Crystal  Space group  Method  Volume [Å³ per atom]
Be₂Si₂PAs₃  C2  r²SCAN  18.4
Y2TiMoCSi2  Cm  PBEsol  17.4